Simulation summary

At the r2SCAN with HSE06 band edges level, a Cr interstitial in α-Si3N4 (in the growth that favours it most, with chemical potentials relative to the elements of 0 eV for Cr) (remark: a lower state may be missing; not checked against measurements) shows a defect formation energy at mid-gap of 2.73 eV.
According to rev-vdW-DF2 with HSE06 band edges, Ge on Te's site in rhombohedral Sb2Te3 (R-3m) (on the 6c site with 3 Sb neighbours at a mean 3.00 Å, with the pure elements as reservoirs) (remark: an unsure finite-size correction; not checked against measurements) has a defect formation energy at mid-gap of 0.62 eV and a stable charge state q at midgap EF of -2 e.
According to rev-vdW-DF2 with HSE06 band edges, interstitial C in zinc-blende CdS (F-43m) (with the pure elements as reservoirs) (remark: a lower state may be missing; not checked against measurements) has a defect formation energy at mid-gap of 4.51 eV and a stable charge state q at midgap EF of 1 e.
According to r2SCAN with HSE06 band edges, a C-for-Zr substitution in HfZrO4 (P-1, no. 2) (an ordered alloy, with the pure elements as reservoirs) (remark: not checked against measurements) has a defect formation energy at mid-gap of 9.27 eV and a stable charge state q at midgap EF of 0.00 e.
According to r2SCAN with HSE06 band edges, a La-for-B substitution in c-BN (with the pure elements as reservoirs) (remark: not converged with the cell's size; not checked against measurements) has a defect formation energy at mid-gap of 14.14 eV and a stable charge state q at midgap EF of 0.00 e.
According to r2SCAN with HSE06 band edges, a Li-for-Sr substitution in cubic perovskite SrTiO3 (with the pure elements as reservoirs) (remark: not checked against measurements) has a defect formation energy at mid-gap of 4.16 eV and a stable charge state q at midgap EF of -1 e.
At the HSE06 level, a P interstitial in wurtzite AlN (P63mc, no. 186) (with the pure elements as reservoirs) (remark: a lower state may be missing; not checked against measurements) shows a defect formation energy at mid-gap of 7.74 eV, a stable charge state q at midgap EF of 0.00 e, a defect formation energy ΔHD,q (q = +3, EF = EV) of 1.05 eV, a defect formation energy ΔHD,q (q = +1, EF = EV) of 5.15 eV, a defect formation energy ΔHD,q (q = 0, EF = EV) of 7.74 eV and a defect formation energy ΔHD,q (q = -1, EF = EV) of 11.12 eV.
At the r2SCAN with HSE06 band edges level, Y on B's site in zinc-blende BP (F-43m) (with the pure elements as reservoirs) (remark: not converged with the cell's size; not checked against measurements) shows a defect formation energy at mid-gap of 5.17 eV and a stable charge state q at midgap EF of 0.00 e.